Crystal  Space group  Functional  Result
SrZrN2  I4_1/amd  r2SCAN  NN Zr–N separation 2.18 Å; NN Sr–N separation 2.47 Å
LaY7O12  I212121  HSE06  theoretical band gap Eg 5.3 eV
chalcopyrite lithium gallium telluride  -  r2SCAN+rVV10  K0 32 GPa
La5YMg6  Cmmm  r2SCAN  total magnetic moment per atom 0.0 μB per atom